At the HISS level, V_O defect in amorphous In-Al-Zn oxide, In/Al/Zn = 3/1/2 (remark: a learned potential made the glass; leaves out levels buried in the valence band; some of its traps are shallow in r2SCAN, and may ionise in a larger cell) shows a scatter (standard deviation) over sites of the occupied Kohn-Sham defect level, q = 0 of 0.63 eV.
At the DD-PBE0 level, a single H substituting for one O in amorphous In–Hf oxide of composition In:Hf = 5:1 (remark: a learned potential made the glass; not checked against measurements; leaves out levels buried in the valence band; some of its traps are shallow in r2SCAN, and may ionise in a larger cell) shows a scatter (standard deviation) over sites of the occupied Kohn-Sham defect level, q = -1 of 0.42 eV.
At the HSE level, hydrogen interstitial (H_i) in amorphous In-Ti oxide with In:Ti = 5:1 (remark: a learned potential made the glass; not checked against measurements; leaves out levels buried in the valence band; some of its traps are shallow in r2SCAN, and may ionise in a larger cell) shows a standard deviation over sites of the occupied Kohn-Sham defect level, charge -1, hydroxyl beside two trapped electrons of 0.37 eV.
According to HSE, H_O (one H on an O site) in amorphous In-Ga-Sn oxide with In:Ga:Sn = 1:1:1 (remark: a learned potential made the glass; not checked against measurements; leaves out levels buried in the valence band; some of its traps are shallow in r2SCAN, and may ionise in a larger cell) has a scatter (standard deviation) over sites of the occupied Kohn-Sham defect level, q = -1 of 0.63 eV.
At the r²SCAN level, hydrogen interstitial (H_i) in amorphous Ga-Sn oxide with Ga:Sn = 1:1 (remark: a learned potential made the glass; not checked against measurements; leaves out levels buried in the valence band; some of its traps are shallow in r2SCAN, and may ionise in a larger cell) shows a standard deviation over sites of the occupied Kohn-Sham defect level, charge -1, hydroxyl beside two trapped electrons of 0.36 eV.